Computed values

Within vdW-DF2, a neutral Al-on-Y antisite (4-fold site) in Y3Al2 (space group P4/mbm) (30-atom cell, Al-rich) (remark: doubtful: it includes the strain energy of another functional's geometry) is found to have a formation energy E_f of -1.1 eV.
A neutral oxygen vacancy defect (VO) (site 3 of 8) in ordered Sr0.25Ca0.75SnO3 (space group Pm, monoclinic) (40-atom supercell, referenced to the pure elements) was studied in TM (remark: doubtful: it includes the strain energy of another functional's geometry), where its formation energy E_f equals 4.5 eV.
Within PET-OMat-S (machine-learned potential), a neutral gallium vacancy defect (VGa) in BiGaMg2O6 (space group R3, rhombohedral) (40-atom supercell, referenced to the pure elements) is found to have a formation energy E_f of 9.1 eV.
A neutral B vacancy in V5GaB2 (space group I4/mcm) (32-atom cell, from the pure elements) was studied in GGA-PBEsol, where its formation energy E_f equals 3.6 eV.
Within r2SCAN meta-GGA, neutral selenium on the sulfur site (SeS) (site 1 of 2) in PtS4Se3Y8 (space group R-3m, rhombohedral) (64-atom supercell, referenced to the pure elements) is found to have a formation energy E_f of 0.3 eV.
Within DFT-LDA, neutral calcium on the platinum site (CaPt) in Ca3Ga9Pt2 (space group C2/m, monoclinic) (28-atom supercell, referenced to the pure elements) (remark: doubtful: it includes the strain energy of another functional's geometry) is found to have a formation energy E_f of 1.6 eV.
A neutral tungsten vacancy defect (VW) in MnN2W (space group P63/mmc, hexagonal) (32-atom supercell, referenced to the pure elements) was studied in HSE06 hybrid DFT (remark: doubtful: it includes the strain energy of another functional's geometry), where its formation energy E_f equals 2.3 eV.
A neutral niobium vacancy defect (VNb) (site 5 of 5) in MoNb14Ta (space group P4/mmm, tetragonal) (32-atom supercell, referenced to the pure elements) was studied in r2SCAN+SOC (remark: doubtful: it includes the strain energy of another functional's geometry), where its formation energy E_f equals 2.9 eV.
Within vdW-DF3-opt2, a neutral La-on-Zn antisite (site 1 of 2) in La4Zn3Bi8 (space group Fmm2) (30-atom cell, from the pure elements) (remark: doubtful: it includes the strain energy of another functional's geometry) is found to have a formation energy E_f of 0.9 eV.
A neutral germanium vacancy defect (VGe) in GeNbO6Sc (space group P42nm, tetragonal) (36-atom supercell, referenced to the pure elements) was studied in GGA-PBEsol (remark: doubtful: the cell isn't fully relaxed), where its formation energy E_f equals 11.0 eV.
A neutral niobium vacancy defect (VNb) in niobium oxytribromide (NbOBr3) (space group P-421m, tetragonal) (40-atom supercell, referenced to the pure elements) was studied in r2SCAN+rVV10 (remark: doubtful: it includes the strain energy of another functional's geometry), where its formation energy E_f equals 9.5 eV.
Within GGA-PBEsol, neutral manganese on the nickel site (MnNi) (site 3 of 3) in Fe3Mn2Ni5 (space group P2/m, monoclinic) (30-atom supercell, referenced to the pure elements) (remark: doubtful) is found to have a formation energy E_f of -0.3 eV.